First-principles data

Calculations on the reaction CH3C(CH3)NH* → CH3C(CH3)N* + H* on Al-terminated NiAl(100) with harmonic transition-state theory on rev-vdW-DF2 (remark: this method missed its lab check on barriers) yield a log10 of the forward rate constant in s⁻¹ at 200 °C of 1.2, a log10 of the forward rate constant in s⁻¹ at 300 °C of 3.7, a log10 of the forward rate constant in s⁻¹ at 400 °C of 5.4, a base-10 logarithm of the per-site reverse rate constant in s⁻¹ at 300 °C and unit coverages of -0.6 and a log10 of the fraction of gas-phase collisions with the surface that lead to reaction at 300 °C of 0.0.